TaNi₂TeSe in No. 62 / r²SCAN+rVV10 / K0 56 GPa